DFT results

compound, symmetry, method, average nearest-neighbor distance around Mg (CN = 6) [Å]
Mg3CdS3Se, Pmmm, DFT (r2SCAN), 2.660